Computed values

At the CCSD(T) with measured sublimation enthalpies level, the reaction Ir(CH2CHCH2)(CO)3(g) → Ir(s) + CH2CCH2(g) + 3 CO(g) + 1/2 H2(g) shows a heat of reaction at 298 K (ΔH) of 2.54 eV. At the ωB97M(2) with measured sublimation enthalpies level, the reaction Ru(CH3)Cp(CO)2(g) + 16 O3(g) → Ru(s) + 6 CO2(g) + 2 CO(g) + 16 O2(g) + 4 H2O(g) (remark: the same calculation in ωB97M-V missed its lab check) shows a heat of reaction at 298 K (ΔH) of -63.37 eV. According to ωB97M(2) with measured sublimation enthalpies, the reaction 1/2 [RhCl(CO)2]2(g) + 1/3 H2(g) → Rh(s) + 2 CO(g) + 2/3 HCl(g) + 1/3 Cl(g) (remark: the same calculation in ωB97M-V missed its lab check) has a heat of reaction at 298 K (ΔH) of 1.84 eV. According to CCSD(T) with measured sublimation enthalpies, the reaction Mo(C6H6)2(g) + 4 O3(g) → Mo(s) + C6H6(g) + 6 CO2(g) + 3 H2(g) has a heat of reaction at 298 K (ΔH) of -33.04 eV. At the ωB97M(2) with measured sublimation enthalpies and rev-vdW-DF2's formation energy of the solid level, the reaction MoO2Cl2(g) + 5 SiH3N(CH3)2(g) → MoSi2(s) + 5 CH3NCH2(g) + SiCl2(g) + 2 SiO(g) + 10 H2(g) (remark: the same calculation in ωB97M-V missed its lab check) shows a heat of reaction at 298 K (ΔH) of 7.51 eV.